First-principles data

## clean (100)-oriented TiN surface, reaction AlMe2(OiPr) → AlMe(OiPr)* + Me* (AlMe2(OiPr) = isopropoxodimethylaluminium), 1.16 nm² cell
optB88-vdW//r2SCAN+rVV10 results
remark: not checked against measurements
reaction energy (from the separated reactants to the adsorbed products): -1.31 eV

## elementary step CH₃NCH₂* → CH₃NCH* + H* on Si-terminated MoSi₂(101̄1) (hexagonal phase)
r2SCAN+rVV10//rev-vdW-DF2 results
remark: not checked against measurements
reaction energy (each species adsorbed separately): -0.12 eV